Calculated properties

At the r2SCAN+rVV10 level, a (010)-oriented surface of orthorhombic Zn₂AsBr [Pna2₁] shows a surface formation energy of 0.44 J m⁻².
According to r²SCAN, a (111) slab of CoFeMnTi [F$\bar{4}$3m] has a surface formation energy of 2.36 J m⁻².
At the the study of a defect (r2SCAN, against HSE06's band edges) level, a Ga-on-Ge substitution in tetragonal AgInGeS₄ [I4̄] shows an energy of formation of the defect with the Fermi energy at the gap centre, in the growth limit that favours it of 0.47 eV.
According to r²SCAN, MnVB$_8$ [P2$_1$2$_1$2] has an atomic volume of 7.4 Å³/atom.
According to r²SCAN, Ag$_4$Ti$_3$C$_2$ [P$\bar{3}$m1] has an atomic volume of 14.5 Å³/atom.
At the r²SCAN level, U$_2$Tl$_7$KO$_{10}$ [Cm] shows an atomic volume of 19.4 Å³/atom.
According to r²SCAN, the (31-2) surface of Sc3Hf2N4 [C2/m] has a surface formation energy of 1.48 J m⁻².
According to HSEsol, ThGeO$_4$ (thorium germanate) [I4$_1$/amd] has a calculated min. direct gap of 6.01 eV, a bandgap calculated with spin–orbit coupling (SOC) of 5.71 eV, a crystal density of 7.27 g cm⁻³ and a decomposition energy ΔE$_d$ (compound minus competing phases) of 8 meV per atom. As measured, it has a density of 7.08 g/cm³ (zircon (β), directly measured density).